DFT results

| Formula | Space group | Case | Functional | Result |
|---|---|---|---|---|
| MoReS2Se2 | R3m | - | PBE+D3(BJ) | electronic density of states near the Fermi level (within about 0.2 eV) 0.478 states/eV per atom |
| NbSeTe | - | sheet, both in-plane lattice constants changed by +1% | GGA-PBEsol | electronic density of states near the Fermi level (within about 0.2 eV) 0.955 states/eV per atom; strain energy 2.136 meV per atom; average in-plane stress (tensile positive) 0.894 N/m |